r²SCAN with semicore states run on amorphous-phase InGaZnO4, O atom (bonded to 2 Ga and 1 Zn at 1.83 to 1.96 Å), undefected host, quenched structure no. 8 (remark: such values missed their lab check; a learned potential made the glass) finished: ¹⁷O NMR quadrupolar coupling parameter C_Q = 4.55 MHz
LAK on r²SCAN geometries run on amorphous phase of In-Ga-Zn-O with 4:2:3 cation stoichiometry, O atom (bonded to 1 In and 2 Zn; to 2 In and 2 Zn without the defect; 2.71 Å from the defect) at an O vacancy holding one H (charge -1; as H on metal; the missing O was bonded to 3 In and 1 Zn; nearest metals In at 1.9 Å, In at 2.2 Å, In at 2.2 Å, In at 2.4 Å and Zn at 2.9 Å) (remark: such values missed their lab check; a learned potential made the glass; it may ionize in a larger cell; metals trap two of the electrons, and in HSE06 such forms are almost never as stable as charge +1) finished: ¹⁷O NMR quadrupolar coupling parameter C_Q = 3.59 MHz
HSE06 on r²SCAN geometries run on amorphous phase of In-Ga-Zn-O with 5:1:6 cation stoichiometry, O atom (bonded to 2 In, 1 Ga and 1 Zn at 1.90 to 2.46 Å), undefected host, quenched structure no. 4 (remark: such values missed their lab check; a learned potential made the glass) finished: ¹⁷O NMR quadrupolar coupling parameter C_Q = -2.75 MHz
HSE06 on r²SCAN geometries run on amorphous In-Ga-Zn oxide (In:Ga:Zn = 3:2:1), O atom (bonded to 3 In and 1 Zn at 1.99 to 2.27 Å), defect-free, quenched sample 2 (remark: such values missed their lab check; a learned potential made the glass) finished: ¹⁷O NMR quadrupolar coupling parameter C_Q = 1.86 MHz
HSE06 on r²SCAN geometries run on amorphous In-Ga oxide (In:Ga = 1:5), O atom (bonded to 3 Ga; 2.87 Å from the defect) at interstitial H (charge +1; as a hydroxyl; nearest metals Ga at 2.3 Å, Ga at 2.6 Å, Ga at 2.6 Å, Ga at 2.7 Å and Ga at 2.9 Å) (remark: such values missed their lab check; a learned potential made the glass) finished: ¹⁷O NMR quadrupolar coupling parameter C_Q = 3.52 MHz
LAK on r²SCAN geometries run on amorphous phase of In-Ga-Zn-O with 10:1:1 cation stoichiometry, O atom (bonded to 3 In at 2.06 to 2.15 Å), undefected host, quenched structure no. 1 (remark: such values missed their lab check; a learned potential made the glass) finished: ¹⁷O NMR quadrupolar coupling parameter C_Q = 2.13 MHz
LAK on r²SCAN geometries run on amorphous-phase In2O3, O atom (neighbours In at 2.04 Å (which has 6 O), In at 2.05 Å (5 O), In at 2.09 Å (5 O); 2.89 Å from the defect) at an O vacancy holding one H (charge +1; as H on metal; the missing O was bonded to 4 In; nearest metals In at 1.8 Å, In at 2.6 Å, In at 2.6 Å, In at 3.6 Å and In at 3.6 Å) (remark: such values missed their lab check; a learned potential made the glass; includes a lasting rearrangement of the glass) finished: ¹⁷O NMR quadrupolar coupling parameter C_Q = 4.30 MHz, electric field gradient asymmetry parameter = 0.28
HSE06 on r²SCAN geometries run on amorphous In-Ga-Zn oxide (In:Ga:Zn = 4:1:1), O atom (bonded to 1 In, 1 Ga and 2 Zn; 3.20 Å from the defect) at an O vacancy holding one H (charge +1; as H on metal; the missing O was bonded to 3 In and 1 Zn; nearest metals In at 2.0 Å, In at 2.2 Å, Zn at 2.3 Å, In at 2.4 Å and Zn at 3.2 Å) (remark: such values missed their lab check; a learned potential made the glass) finished: ¹⁷O NMR quadrupolar coupling parameter C_Q = 2.23 MHz
r2SCAN run on amorphous In-Zn oxide (In:Zn = 1:2), O atom (neighbours Zn at 1.95 Å (which has 4 O), Zn at 2.12 Å (5 O), In at 2.16 Å (5 O), In at 2.17 Å (5 O); 3.87 Å from the defect) at interstitial H (charge -1; as H on metal; nearest metals Zn at 1.6 Å, In at 2.0 Å, Zn at 2.3 Å, Zn at 2.8 Å and In at 3.3 Å) (remark: such values missed their lab check; a learned potential made the glass; usually not the lowest form at this charge) finished: ¹⁷O NMR quadrupolar coupling parameter C_Q = 1.87 MHz, electric field gradient asymmetry parameter = 0.38
LAK on r²SCAN geometries run on amorphous oxide of In and Ga in the atomic ratio 1:1, O atom (bonded to 1 In and 2 Ga at 1.82 to 2.15 Å), undefected host, quenched structure no. 4 (remark: such values missed their lab check; a learned potential made the glass) finished: ¹⁷O NMR quadrupolar coupling parameter C_Q = 4.94 MHz
r2SCAN run on amorphous phase of In-Ga-Zn-O with 1:1:2 cation stoichiometry, O atom (bonded to 3 In and 1 Zn; 2.79 Å from the defect) at an O vacancy holding two H (charge +2; as one H on metal and a hydroxyl; the missing O was bonded to 3 In and 1 Zn; nearest metals Zn at 1.9 Å, In at 2.0 Å, In at 2.3 Å, In at 2.9 Å and Zn at 3.7 Å) (remark: such values missed their lab check; a learned potential made the glass) finished: ¹⁷O NMR quadrupolar coupling parameter C_Q = 3.13 MHz, electric field gradient asymmetry parameter = 0.42
LAK on r²SCAN geometries run on amorphous oxide of In and Zn in the atomic ratio 1:1, O atom (bonded to 3 In; to 3 In and 1 Zn without the defect; 2.95 Å from the defect) at an O vacancy holding two H (charge 0; as two H on metals; the missing O was bonded to 2 In and 1 Zn; nearest metals Zn at 1.9 Å, In at 2.0 Å, In at 2.1 Å, In at 3.1 Å and In at 3.4 Å) (remark: such values missed their lab check; a learned potential made the glass; includes a lasting rearrangement of the glass) finished: ¹⁷O NMR quadrupolar coupling parameter C_Q = 4.83 MHz
LAK on r²SCAN geometries run on amorphous phase of In-Ga-Zn-O with 2:1:1 cation stoichiometry, O atom (neighbours Zn at 1.82 Å (which has 3 O), In at 2.11 Å (6 O), In at 2.21 Å (5 O), In at 2.36 Å (5 O); 2.58 Å from the defect) at an O vacancy holding two H (charge 0; as two H on metals; the missing O was bonded to 3 In and 1 Zn; nearest metals In at 2.0 Å, In at 2.2 Å, In at 2.3 Å, Zn at 3.1 Å and Ga at 3.6 Å) (remark: such values missed their lab check; a learned potential made the glass; the sign means little, as η is near 1) finished: ¹⁷O NMR quadrupolar coupling parameter C_Q = -1.43 MHz, electric field gradient asymmetry parameter = 0.95
HSE06 on r²SCAN geometries run on amorphous In-Ga-Zn oxide (In:Ga:Zn = 2:2:1), O atom (neighbours Ga at 1.80 Å (which has 4 O), Ga at 1.80 Å (4 O); 2.92 Å from the defect) at interstitial H (charge -1; as H on metal; nearest metals Ga at 1.7 Å, Zn at 1.8 Å, Zn at 2.7 Å, Ga at 3.0 Å and Ga at 3.1 Å) (remark: such values missed their lab check; a learned potential made the glass; usually not the lowest form at this charge; the sign means little, as η is near 1) finished: ¹⁷O NMR quadrupolar coupling parameter C_Q = 5.50 MHz, electric field gradient asymmetry parameter = 0.96
r2SCAN run on amorphous phase of In-Ga-Zn-O with 3:1:2 cation stoichiometry, O atom (bonded to 1 In, 1 Ga and 1 Zn; 1.62 Å from the defect) at an O vacancy holding two H (charge +2; as one H on metal and a hydroxyl; the missing O was bonded to 2 In, 1 Ga and 1 Zn; nearest metals In at 2.0 Å, In at 2.2 Å, Ga at 2.2 Å, Zn at 2.9 Å and Ga at 3.4 Å) (remark: such values missed their lab check; a learned potential made the glass) finished: ¹⁷O NMR quadrupolar coupling parameter C_Q = 3.24 MHz, electric field gradient asymmetry parameter = 0.39
HSE06 on r²SCAN geometries run on amorphous phase of In-Ga-Zn-O with 1:1:4 cation stoichiometry, O atom (bonded to 2 Ga and 2 Zn; 2.52 Å from the defect) at an O vacancy holding two H (charge 0; as two H on metals; the missing O was bonded to 2 Ga and 1 Zn; nearest metals Zn at 1.9 Å, Ga at 1.9 Å, Ga at 2.1 Å, Ga at 3.0 Å and Ga at 3.1 Å) (remark: such values missed their lab check; a learned potential made the glass; includes a lasting rearrangement of the glass; the sign means little, as η is near 1) finished: ¹⁷O NMR quadrupolar coupling parameter C_Q = -2.40 MHz
LAK on r²SCAN geometries run on amorphous oxide of In and Zn in the atomic ratio 1:3, O atom (neighbours In at 2.04 Å (which has 4 O), Zn at 2.13 Å (5 O), Zn at 2.14 Å (5 O), Zn at 2.15 Å (4 O); 2.78 Å from the defect) at an O vacancy holding one H (charge +1; as H on metal; the missing O was bonded to 1 In and 3 Zn; nearest metals In at 1.9 Å, Zn at 2.0 Å, Zn at 2.0 Å, Zn at 2.3 Å and Zn at 3.4 Å) (remark: such values missed their lab check; a learned potential made the glass; includes a lasting rearrangement of the glass) finished: ¹⁷O NMR quadrupolar coupling parameter C_Q = 2.93 MHz, electric field gradient asymmetry parameter = 0.72
r2SCAN run on amorphous oxide of In and Ga in the atomic ratio 2:1, O atom (bonded to 4 In; to 3 In without the defect; 3.80 Å from the defect) at an O vacancy holding one H (charge -1; as H on metal; the missing O was bonded to 3 In and 1 Ga; nearest metals In at 1.7 Å, Ga at 2.2 Å, In at 2.2 Å, Ga at 2.5 Å and Ga at 3.5 Å) (remark: such values missed their lab check; a learned potential made the glass; metals trap two of the electrons, and in HSE06 such forms are almost never as stable as charge +1) finished: ¹⁷O NMR quadrupolar coupling parameter C_Q = 3.22 MHz, electric field gradient asymmetry parameter = 0.75
r2SCAN run on amorphous oxide of In and Zn in the atomic ratio 2:1, O atom (bonded to 1 In and 2 Zn; 2.81 Å from the defect) at an O vacancy (charge +2; the missing O was bonded to 3 In and 1 Zn; nearest metals Zn at 1.9 Å, In at 2.3 Å, In at 2.6 Å, In at 2.7 Å and In at 3.2 Å) (remark: such values missed their lab check; a learned potential made the glass) finished: ¹⁷O NMR quadrupolar coupling parameter C_Q = 5.94 MHz, electric field gradient asymmetry parameter = 0.64
r2SCAN run on amorphous phase of In-Ga-Zn-O with 2:1:3 cation stoichiometry, O atom (bonded to 3 In and 1 Zn; 3.58 Å from the defect) at interstitial H (charge +1; as a hydroxyl; nearest metals Zn at 2.3 Å, Zn at 2.3 Å, Zn at 2.7 Å, Zn at 2.7 Å and Ga at 2.8 Å) (remark: such values missed their lab check; a learned potential made the glass) finished: ¹⁷O NMR quadrupolar coupling parameter C_Q = 1.45 MHz, electric field gradient asymmetry parameter = 0.87
r2SCAN run on amorphous In-Ga-Zn oxide (In:Ga:Zn = 1:3:6), O atom (bonded to 1 Ga and 3 Zn; 2.92 Å from the defect) at interstitial H (charge +1; as a hydroxyl; nearest metals Zn at 2.5 Å, Zn at 2.7 Å, In at 2.7 Å, Zn at 2.7 Å and Ga at 2.8 Å) (remark: such values missed their lab check; a learned potential made the glass; includes a lasting rearrangement of the glass) finished: ¹⁷O NMR quadrupolar coupling parameter C_Q = -2.52 MHz, electric field gradient asymmetry parameter = 0.68
HSE06 on r²SCAN geometries run on amorphous oxide of In and Ga in the atomic ratio 3:1, O atom (of a hydroxyl; neighbours In at 2.10 Å (which has 5 O), In at 2.24 Å (6 O); H at 0.982 Å; 0.98 Å from the defect) at interstitial H (charge -1; as a hydroxyl; nearest metals In at 2.5 Å, In at 2.5 Å, In at 2.8 Å, In at 3.0 Å and In at 3.1 Å) (remark: such values missed their lab check; a learned potential made the glass; it may ionize in a larger cell; metals trap two of the electrons, and in HSE06 such forms are almost never as stable as charge +1; includes a lasting rearrangement of the glass; the sign means little, as η is near 1) finished: ¹⁷O NMR quadrupolar coupling parameter C_Q = -5.82 MHz, electric field gradient asymmetry parameter = 0.99